Computed values

HBr* dissociation to Br* + H* on Si-terminated tetragonal MoSi2(112) at a preadsorbed Br density of 6.5 nm⁻² (surface cell area 1.24 nm²) was studied in rev-vdW-DF2 (remark: the layer has a lower arrangement that the search missed; the surface itself rearranges), where its Br-H bond length in the transition state (breaking bond) equals 1.67 angstrom, its magnitude of the TS imaginary frequency with the slab atoms held fixed equals 563 cm^-1, its net charge on the adsorbate at the saddle point (Bader partitioning) equals -0.25 e and its ΔZPE‡ (forward) equals -0.09 eV.